Na8SeO3 (Pm-3m) was studied in PET-OMAD-S (machine-learned potential) (remark: doubtful: the cell and its end members may not have kept one structure), where its energy of mixing ΔE_mix (reference states: Na2O and Na2Se, both in space group Fm-3m) equals 91.64 meV atom⁻¹.